DFT results

Compound, Symmetry, Functional, Calculated E_gap [eV]
Ag2BiSbF8, "I4/mmm, No. 139", HSE, 3.5
TiNb2As, "I-4, No. 82", PBEsol+DMFT, 0.0